First-principles data

Within r2SCAN, the (110) surface of TiNiAl2 (P4/mmm) (10.0 Å film) (remark: doubtful: it includes the strain energy of another functional's geometry) is found to have a surface energy γ of 1.9 J/m2.
Ga<sub>2</sub>Mg<sub>5</sub>Bi (I4/mmm) was studied in HSE06, where its theoretical bandgap equals 0.0 eV.
Within r2SCAN, Y<sub>5</sub>N(11-20) (R-3m) (6.9 Å thick) is found to have a mean nearest-neighbour distance of 2.846 Å, a slab thickness d between the centres of the outermost atoms of 5.458 Å and a shortest interatomic distance d<sub>min</sub> of 2.201 Å.
Within HSE06+D3(BJ), BiTe<sub>2</sub> (C2/m) (remark: doubtful: it includes the strain energy of another functional's geometry) is found to have an enthalpy of formation of -0.1 eV/atom.
Within PBEsol, a Bi-for-Po substitution (Bi<sub>Po</sub>) in Sr<sub>2</sub>MgPoO<sub>6</sub> (C2/m) (1-in-4 replacement) (remark: doubtful) is found to have a cell spin magnetic moment of 0.347 μ_B and a highest spin moment of any atom of 0.030 μ_B.
Within SevenNet-l3i5 (machine-learned potential), Li<sub>4</sub>BaAs<sub>2</sub> (R-3m) is found to have a bulk modulus K of 27 GPa.
Within PBEsol, a (110) slab of NiAlP (ca. 12 Å thick, in the ordered crystal's own setting, outermost Al sites occupied by Tl) is found to have a mean nearest-neighbour distance of 2.336 Å, a vertical distance between the top and bottom atoms of 11.54 Å and a distance from a substituent to the closest unsubstituted atom of the slab of 2.798 Å.
W<sub>7</sub>Ag (Cmmm) was studied in EAM (force field) (remark: without LO-TO splitting), where its ω<sub>max</sub>(Γ) equals 234 1/cm.
Within r2SCAN, AlSiCN(11-20) (P3m1) (9.3 Å thick) is found to have an EA of 2.9 eV.
Sc<sub>2</sub>PdGa<sub>3</sub>(10-10) (P6<sub>3</sub>/mmc) (4.6 Å thick) was studied in PBEsol, where its electron work function equals 3.6 eV.
Si<sub>2</sub>GeO<sub>6</sub> (C2) was studied in r2SCAN, where its VRH shear modulus G equals 37.04 GPa, its Young's modulus E in the Hill approximation equals 85.80 GPa, its formation energy referenced to the P3221 phases of SiO<sub>2</sub> and GeO<sub>2</sub> equals 10.22 meV/atom, its longitudinal sound velocity v<sub>l</sub> (polycrystalline) equals 5.337 km/s, its transverse wave speed c<sub>T</sub> in a polycrystalline solid equals 3.400 km/s and its Debye temperature derived from elastic moduli equals 473.9 K.
Co<sub>4</sub>PdPt<sub>4</sub>Ni<sub>4</sub> (I4/m) was studied in optPBE-vdW (remark: doubtful: it includes the strain energy of another functional's geometry), where its enthalpy of formation equals 0.0 eV/atom.
Within AM05, a Cd-for-In substitution (Cd<sub>In</sub>) (site 1 of 5) in In<sub>7</sub>GaAs<sub>7</sub>Sb (Cm) (1-in-14 replacement) (remark: doubtful: it includes the strain energy of another functional's geometry) is found to have a substitutional energy of 0.8 eV.
Within PBEsol+DMFT, an Ag-for-Mn substitution (Ag<sub>Mn</sub>) in MnCo<sub>2</sub>Sn (Fm-3m) (25% Ag doping) is found to have a max. long-lived d moment (PM state) of 3.513 μ_B and a largest unscreened (instantaneous) d-shell local moment of 3.670 μ_B.
GaSb(001) (P4<sub>2</sub>/mnm) (4.3 Å thick) was studied in HSE06, where its theoretical lowest direct bandgap equals 2.006 eV. When bulk GaSb (cubic, F-43m) is measured, the band gap is 0.7 eV (300 K).
A neutral Rh vacancy (V<sub>Rh</sub>) in YScRhPt (P4mm) (32 atoms per supercell, pure elements as reference) was studied in PBEsol, where its formation energy E<sub>f</sub> equals 1.7 eV.